compound & symmetry & theory & result \\
\hline
HfTiRu$_2$H$_6$ & #38 & r²SCAN & states at Fermi level with spin-orbit coupling 0.27 per eV per atom; cohesive energy with spin-orbit coupling 4.04 eV/atom \\
Zr$_5$GeBi$_3$ & #193 & r²SCAN & states at Fermi level with spin-orbit coupling 0.57 per eV per atom \\
Rh$_2$Pd$_3$Pt$_2$ & #12 & r²SCAN & states at Fermi level with spin-orbit coupling 1.08 per eV per atom \\
La$_2$Au$_3$Al$_4$Si$_2$ & #65 & r²SCAN & states at Fermi level with spin-orbit coupling 0.34 per eV per atom \\
ScHf$_2$InC & #123 & r²SCAN & states at Fermi level with spin-orbit coupling 0.44 per eV per atom \\
Ba$_2$BiGaO$_6$ & #225 & r²SCAN & states at Fermi level with spin-orbit coupling 0.03 per eV per atom \\
Hf$_2$Al$_3$Ge$_3$ & #115 & r²SCAN & states at Fermi level with spin-orbit coupling 0.39 per eV per atom \\
Y$_2$Te & #12 & r²SCAN+rVV10 & states at Fermi level with spin-orbit coupling 0.63 per eV per atom \\
CuAuTe & #12 & r²SCAN+rVV10 & states at Fermi level with spin-orbit coupling 0.18 per eV per atom \\
Ta$_8$W$_2$Ru & #12 & r²SCAN & states at Fermi level with spin-orbit coupling 0.77 per eV per atom; cohesive energy with spin-orbit coupling 7.57 eV/atom \\
Mg$_3$Pt$_2$Hg & #123 & r²SCAN & states at Fermi level with spin-orbit coupling 0.27 per eV per atom \\
La$_4$CoInSn & #63 & r²SCAN & states at Fermi level with spin-orbit coupling 0.76 per eV per atom \\
Ni2AgSn4 & R-3m & r²SCAN & states at Fermi level with spin-orbit coupling 0.35 per eV per atom \\
VWIr$_6$ & #123 & r²SCAN & states at Fermi level with spin-orbit coupling 0.51 per eV per atom; cohesive energy with spin-orbit coupling 6.75 eV/atom \\
Ca$_2$Ni$_3$PtSi$_4$ & #115 & r²SCAN & states at Fermi level with spin-orbit coupling 0.47 per eV per atom; cohesive energy with spin-orbit coupling 4.89 eV/atom \\
Fe$_6$Pd$_{12}$Pt & #148 & r²SCAN & states at Fermi level with spin-orbit coupling 0.66 per eV per atom \\
ZrTiPt$_6$ & #194 & r²SCAN & states at Fermi level with spin-orbit coupling 0.12 per eV per atom; cohesive energy with spin-orbit coupling 6.11 eV/atom \\
Sr2Pt2Ag & C2/c & r²SCAN & states at Fermi level with spin-orbit coupling 0.34 per eV per atom \\
NiAu$_8$Zn$_2$ & #12 & r²SCAN & states at Fermi level with spin-orbit coupling 0.38 per eV per atom \\
Sc$_4$AuGeO & #63 & r²SCAN & states at Fermi level with spin-orbit coupling 0.49 per eV per atom \\
CoPtP & #216 & r²SCAN & states at Fermi level with spin-orbit coupling 0.34 per eV per atom; cohesive energy with spin-orbit coupling 4.78 eV/atom \\
HfTi$_4$Mn & #12 & r²SCAN & states at Fermi level with spin-orbit coupling 0.71 per eV per atom; cohesive energy with spin-orbit coupling 4.66 eV/atom \\
YIr$_2$Al$_2$ & #139 & r²SCAN & states at Fermi level with spin-orbit coupling 0.48 per eV per atom; cohesive energy with spin-orbit coupling 5.75 eV/atom \\
MgTiIrZn & #216 & r²SCAN & states at Fermi level with spin-orbit coupling 0.73 per eV per atom; cohesive energy with spin-orbit coupling 4.05 eV/atom \\